First-principles data

Q: What does PBEsol give for Sr4Sn4O11 [Pm, No. 6]?
A: The bulk elastic modulus is 122 GPa.

Task: estimate the PBEsol result for RuPtNi2 [I-4m2, No. 119].
Answer: bulk elastic modulus 279 GPa

Q: What does PET-OMAD-S (machine-learned potential) give for Y6AsSe5 [C2/m, No. 12]?
A: The bulk elastic modulus is 84 GPa.

Task: estimate the optPBE-vdW result for Cd2Hg4S3Se3 [Cm, No. 8].
Answer: bulk elastic modulus 46 GPa